We ran r2SCAN-D4/SMD//B3LYP-D4 on the Si–N bond-breaking reaction between OH⁻ and a cluster mimicking silicon nitride (Si(NH2)3-NH2) under aqueous conditions (plus 4 explicit H2O, etchant conc. 1 M, proceeding associatively) (remark: this method missed its lab check; in ωB97M-V/SMD it lies below a neighboring minimum, so is no barrier from that side) and found that its ΔG(separated reactants → TS2) at 25 °C (H transfer) is 22.6 kJ mol⁻¹.